{"compound": "tetragonal Pb2SSe (110)", "space_group": "P4/nmm", "system": "12.3 Å slab", "method": "r2SCAN", "surface energy [J/m2]": 0.18}
{"compound": "monoclinic NaZn2AlSeS3", "space_group": "Cm", "method": "PBEsol", "formation energy [eV/atom]": -0.92}
{"compound": "tetragonal MgSO4 (100)", "space_group": "I-4", "system": "5.2 Å slab", "method": "LDA", "ionization energy [eV]": 8.24}
{"compound": "CsBrF6", "space_group": "R-3m", "system": "(11-20) surface, 8.6 Å film", "method": "HSE06", "computed band gap [eV]": 4.66}